Calculated properties

According to DFT-r2SCAN, diffusion of Ir along the (11-21)[1-100] symmetric tilt GB in hcp Ru (remark: this method missed its lab check) has a segregation energy from the energetically most favorable site in bulk ruthenium (negative if exothermic) of 0.00 eV.